Calculated properties

## AgSrO2 (C2/m, monoclinic)
HSE06 results
remark: doubtful
electron effective mass m*: 0.58 m_e

## WRuO5 (Amm2, orthorhombic), Se-for-O substitution (next to 2 Ru and 1 W), substitution level 1/20
r2SCAN+rVV10 results
remark: doubtful: the cells may differ in a second way, such as a distortion that only some of them made, so their differences needn't come from the stated change
DOS near EF (about ±0.4 eV): 0.220 states/eV per atom

## GaAgAu5 (P4/mmm, tetragonal), neutral Au vacancy (12-fold site), 28-atom supercell
r²SCAN results
average outward displacement of the defect's nearest neighbors: -0.046 Å
maximum atomic displacement in the host lattice: 0.096 Å

## SrMg2CrN4 (Pmn21)
SevenNet-0 (machine-learned potential) results
K0: 85 GPa

## AlZrSc2C (P4/mmm, tetragonal)
HSE03 results
DOS near EF (about ±0.4 eV): 0.343 states/eV per atom

## KTlO2 (R-3m), (11-20) surface, 6.9 Å film
PBEsol results
electron affinity χ: 3.39 eV

## BaSnO2 (Pmmn)
LDA results
orientationally averaged effective hole mass (harmonic average): 1.564 m_e

## Ge2Si (P2/m, monoclinic), (001) surface plane, H-capped slab of thickness 9.7 Å
vdW-DF3-opt2 results
remark: doubtful: it includes the strain energy of another functional's geometry
γ (relative to bulk and molecular H2): 0.397 J/m2

## cubic BaF2 (Fm-3m), (110) surface, 6.5 Å film
HSE06 results
computed direct band gap: 7.014 eV
experiment: bulk BaF2 (fluorite, Fm-3m): smallest direct gap 11.0 eV (single crystal, Γ15-Γ1 interband transition, above exciton peak, reflection spectra)

## K2HOCl (P21/m), (010) surface, 8.3 Å film
HISS results
electron affinity χ: 0.90 eV

## Au2InSb (R-3m, rhombohedral), (11-20) surface plane, 10.4 Å thick film
HSE12s results
DOS near EF (about ±0.2 eV): 0.454 states/eV per atom

## Ru2Nb3Ta (Amm2, orthorhombic)
PBEsol results
K0: 238 GPa

## Zn3Hg3SeTe5 (Pm, monoclinic), Ga-for-Hg substitution (site 3 of 3), substitution level 1/6
r²SCAN results
lattice parameter a: 6.274 Å
b lattice parameter: 4.435 Å
c lattice constant: 13.25 Å
average distance from the dopant site to its 4 nearest neighbors: 2.717 Å
change in cell volume per atom: -0.187 %

## CuAgK2Te2 (P-6m2, hexagonal)
HSE06 results
computed largest energy gap near the Fermi level: 1.360 eV
computed energy separation between the highest filled and lowest empty states: 1.360 eV

## Cr5V (Cmmm, orthorhombic)
MACE-MPA-0 (machine-learned potential) results
mean atomic volume: 12.0 Å3/atom

## InPdPtY (F-43m, cubic), (110) surface plane, 11.8 Å thick film
r²SCAN results
average nearest-neighbor distance: 2.836 Å
separation of the film's two opposite outermost atomic planes: 9.734 Å
shortest interatomic contact: 2.764 Å